DFT results

[HSE06-D3//r2SCAN+rVV10] HfCp2Me2 adsorbed on α-cristobalite SiO2(101) with 2.4 OSiMe3 and 2.4 OH per nm², molecularly adsorbed at 0.61 per nm² (remark: not checked against measurements; one of several forms of this termination): energy of adsorption, negative when adsorption is favorable = -0.60 eV
[RPBE-D3//r2SCAN+rVV10] BBr3 adsorbed on the hydroxylated α-Al2O3 (0001) surface (15.3 bridging OH nm⁻²), molecularly adsorbed at 0.73 per nm² (remark: not checked against measurements; a bond of the surface opens): energy of adsorption, negative when adsorption is favorable = -1.45 eV
[r2SCAN+rVV10] HCl/Si(110):H, with each top-layer Si bonded to a single H, molecularly adsorbed at 0.80 per nm² (remark: not checked against measurements): energy of adsorption, negative when adsorption is favorable = -0.14 eV
[RPA+rSE@PBEsol//r2SCAN+rVV10] adsorption structure of SiCl4 on bare, non-hydroxylated β-Si3N4(10-10), molecularly adsorbed at 0.76 per nm² (remark: not checked against measurements; at best metastable, as a reacted form is lower in r2SCAN+rVV10): energy of adsorption, negative when adsorption is favorable = -0.73 eV
[r2SCAN+rVV10//rev-vdW-DF2] Cl atom adsorbed on the Rh(211) surface (remark: the same calculation in rev-vdW-DF2 missed its lab check; the slab's lower magnetic state isn't used): E_ad (negative = bound) = -4.05 eV, formation energy with HCl(g) and H2(g) as reference states = -1.78 eV
[RPBE//rev-vdW-DF2] CH3CH(CH3)NH2 adsorbed on Si-terminated CoSi2(111) (remark: the same calculation in rev-vdW-DF2 missed its lab check): E_ad (negative = bound) = -0.47 eV, formation energy E_f with respect to gaseous CH4, NH3 and H2 = 2.09 eV
[HSE06-D3//r2SCAN+rVV10] MeOH adsorbed on hydroxylated monoclinic HfO2(-111), with 2.3 terminal OH, 2.3 bridging OH and 2.3 H2O per nm², molecularly adsorbed at 0.76 per nm² (remark: not checked against measurements): energy of adsorption, negative when adsorption is favorable = -1.12 eV
[rev-vdW-DF2] SiMe3(NHSiMe3) adsorbed on bare NiSi(010), in the setting Pnma, whose b is the shortest axis, molecularly adsorbed at 0.44 per nm² (remark: not checked against measurements; the thin slab distorts; the surface is metastable, as it has a lower form; at best metastable, as a reacted form is lower in r2SCAN+rVV10): energy of adsorption, negative when adsorption is favorable = -0.75 eV
[rev-vdW-DF2] MoCp(CO)2(NO) adsorbed on Mo(321) precovered with 1.8 (Cp) per nm², 1.67 nm² cell (remark: this method missed its lab check on clean surfaces; an adsorbed state may be short-lived): E_ad (negative = bound) = -5.62 eV
[r2SCAN+rVV10] Cr(CO)6 on unpassivated, bare Ir(111), molecularly adsorbed at 0.98 per nm² (remark: this method missed its lab check; at best metastable, as a reacted form is lower in r2SCAN+rVV10): energy of adsorption, negative when adsorption is favorable = -0.55 eV
[r2SCAN+rVV10] HfI4 on unpassivated, bare Ru(0001), molecularly adsorbed at 0.99 per nm² (remark: this method missed its lab check; partly dissociated, with a bond stretched by over 18%): energy of adsorption, negative when adsorption is favorable = -5.67 eV
[r2SCAN+rVV10//rev-vdW-DF2] Si2Cl6 adsorbed on Si-terminated TaSi2(10-12) (remark: the same calculation in rev-vdW-DF2 missed its lab check): E_ad (negative = bound) = -0.54 eV, formation energy E_f with respect to gaseous HCl, SiH4 and H2 = -5.46 eV
[rev-vdW-DF2//r2SCAN+rVV10] HfCl4 on the GaAs(100) 2×2 reconstruction, As-dimer terminated, one H per dimer, molecularly adsorbed at 0.78 per nm² (remark: not checked against measurements): energy of adsorption, negative when adsorption is favorable = -0.73 eV
[rev-vdW-DF2] O2/θ-TaN(0001) with a full monolayer of NH on the next-layer N positions, molecularly adsorbed at 1.12 per nm² (remark: not checked against measurements; an idealized termination): energy of adsorption, negative when adsorption is favorable = -0.40 eV
[HSE06-D3//r2SCAN+rVV10] aniline adsorbed on fluorinated bixbyite In2O3(111), with 3.4 bridging F per nm², molecularly adsorbed at 0.56 per nm² (remark: not checked against measurements): energy of adsorption, negative when adsorption is favorable = -2.08 eV
[HSE06-D3//r2SCAN+rVV10] EtCOOH adsorbed on 4H-SiC(0001), with one OH on each top Si atom, molecularly adsorbed at 1.02 per nm² (remark: not checked against measurements; an idealized termination): energy of adsorption, negative when adsorption is favorable = -0.63 eV